Q: What does r2SCAN+rVV10 give for GeSbTe2I (R-3m)?
A: The density is 5.91 g/cm³, the energy above competing phases is 28 meV/atom and the cohesive energy is 2.82 eV/atom.

Q: What does HSE06 give for Sc2Th2O7 (Fd-3m)?
A: The calculated band gap is 4.79 eV.

Q: What does r2SCAN give for Co₉GeSi₂(100) surface (Pmmn, #59)?
A: The work function is 4.91 eV.

Task: estimate the r2SCAN result for La₃Ga₅SiO₁₄(32̄1̄1) surface (P3, #143).
Answer: surface energy 1.18 J/m²

Task: estimate the HSE06 result for HgZn₁₅Ga₂Al₂S₁₆Cl₁₂ (P4̄, #81).
Answer: calculated band gap 3.16 eV

Task: estimate the PBEsol result for Nb₆O (Fddd, #70).
Answer: net moment 0.00 μB per atom

Q: What does r2SCAN+rVV10 give for MgGa₂Te₄ (Pc, #7)?
A: The volume is 31.9 Å³ per atom.

Q: What does r2SCAN+rVV10 give for K2MgSiS4 (P42/mcm)?
A: The shear modulus is 20 GPa and the Young's modulus is 51 GPa.

Task: estimate the HSE06 result for PtGeSbS₄Cl₃ (P1̄, #2).
Answer: calculated least direct gap 2.37 eV

Q: What does r2SCAN give for RbGaH3 (P21/c)?
A: The shear modulus is 6 GPa and the Young's modulus is 15 GPa.

Q: What does r2SCAN+rVV10 give for AgCu₉Be₅Si₅Te₂₀(100) surface (I4̄, #82)?
A: The surface energy is 0.64 J/m².

Q: What does r2SCAN give for Nb3Fe3Si2 (R-3m)?
A: The net moment is 0.00 μB per atom.

Task: estimate the r2SCAN result for Hf₇Rh₂B₁₁ (Pmmm, #47).
Answer: net moment 0.00 μB per atom

Task: estimate the r2SCAN result for KLiMn₂As₂ (P4/nmm, #129).
Answer: energy of formation -0.70 eV per atom

Task: estimate the r2SCAN+rVV10 result for Zn₄In₃GaAs₄Te₄(111̄) surface (P1, #1).
Answer: surface energy 0.65 J/m²

Q: What does r2SCAN give for LiMg₂Al₂PTe₄ (C2, #5)?
A: The bulk modulus is 42 GPa.